At the r2SCAN+rVV10 level, a Cl atom (bonded to Al) of intact adsorbed AlCl3 on hydroxylated monoclinic ZrO2(-111), with 4.5 bridging OH per nm² (coverage 0.75 per nm²) (remark: a bond of the surface opens) shows a Cl–Al bond length of 2.19 Å and a vertical distance above the highest heavy atom of the adsorbate-free surface of 3.3 Å. At the r2SCAN+rVV10 level, a Cl atom (bonded to Al of the surface) of the adsorbed product of the step SiCl4 → SiCl3* + Cl* on pristine Al(111) (surface concentration Γ = 0.91 nm⁻²) (remark: the product may have lower forms) shows an interatomic distance of the Cl-Al bond (adsorbate to substrate) of 2.18 Å and a vertical distance above the highest heavy atom of the adsorbate-free surface of 2.5 Å.